GGA-PBEsol gives Sr2SbVO6 (P4/mmm) an energy of formation of -2.45 eV/atom.
r²SCAN gives LaAlO3 (lanthanum aluminate) (I4/mcm) (remark: doubtful: it includes the strain energy of another functional's geometry) an energy of formation of -3.69 eV/atom. As measured, La2Al2O6 (R-3c) has a formation enthalpy of -3588 kJ/mol (298 K).
GGA-PBE predicts that ZrWS8 (zirconium tungsten sulfide) (P422) has an energy of formation of -0.51 eV/atom.
r²SCAN gives AgIn intermetallic (P4/mmm) (Cmmm starting structure) an energy of formation of 0.01 eV/atom.
r²SCAN predicts that Ba3Hf2TiO9 (P4/mmm) has an energy of formation of -3.64 eV/atom.
GGA-PBE gives Ga6P5As (P3m1) (remark: doubtful: it includes the strain energy of another functional's geometry) an energy of formation of -0.40 eV/atom.
rSCAN predicts that Al4TeSeS2 (Pm) (remark: doubtful: it includes the strain energy of another functional's geometry) has an energy of formation of -0.77 eV/atom.
LDA predicts that zinc metasilicate ilmenite has an energy of formation of -2.48 eV/atom. Experimentally, ZnSiO3 (phase not stated) has a formation enthalpy of -1263 kJ/mol (298 K).
PBE+D3(BJ) predicts that NbSbCl (P3m1) has an energy of formation of -0.56 eV/atom.
PET-OMat-S (machine-learned potential) gives Hf3Mo2Ga3 intermetallic (P6_3/mcm) an energy of formation of -0.39 eV/atom.
LDA gives Fe2PtPd (I4/mmm) (remark: doubtful: it includes the strain energy of another functional's geometry) an energy of formation of -0.07 eV/atom.
r²SCAN predicts that TaZr2Si3C6 (P3m1) (remark: doubtful: it includes the strain energy of another functional's geometry) has an energy of formation of -0.16 eV/atom.